Computed values

Q: What does r2SCAN+rVV10 give for Ni (111) in contact with Pb-terminated PbTiO3 (100) (remark: this method failed a lab check: a work of adhesion's change between two substrates)?
A: The work of separation is 1.14 J/m², the work of adhesion (at most twice the metal's surface energy) is 1.14 J/m² and the contact angle is 123 degrees.

Task: estimate the r2SCAN+rVV10 result for a cubic InP (110)/α-Ge3N4 (10-10) stack.
Answer: work of separation 1.82 J/m², shortest distance across 1.69 Å and interface dipole 0.328 eV